Simulation summary

[r2SCAN+rVV10] amorphous Si49Al32P19 oxide (remark: a learned potential made the glass): average Al Born effective charge Z* = 2.72 e, average O Born effective charge Z* = -1.60 e, average P Born effective charge Z* = 3.52 e, average Si Born effective charge Z* = 3.19 e